When the (010) facet of MnP-type IrSi (sites: 2) is calculated with the study of adsorption in the RPA (on RPBE's orbitals and structures), the RPA site-preference energy of CO (top minus best other site) is -0.38 eV.

When K2P3 (Fddd) is calculated with DFT-r2SCAN, the bulk modulus B0 is 19 GPa.

We ran r²SCAN+rVV10 on LiSn3Te4 (No. 65) and found that its bulk modulus B0 is 43 GPa.

We ran DFT-r2SCAN on the (011) facet of BaIn2 (No. 74) (remark: on (011), N next to Ba, H to Ba and In) and found that its NH3 dissociation barrier relative to the adsorbed molecule at the r2SCAN level is 1.14 eV, its r2SCAN E_act for surface dissociation of NH3 (gas-phase initial state) is 0.52 eV and its r2SCAN transition-state energy for NH3 dissociation is 0.523 eV.